First-principles data

crystal, case, theory, density of states within about 0.2 eV of the Fermi energy [states/eV per atom]
Zr2Ni2Sb, "(100) film, about 10 Å thick (on the ordered crystal's own axes), with Cu for the outermost Ni", DFT (PBEsol), 0.651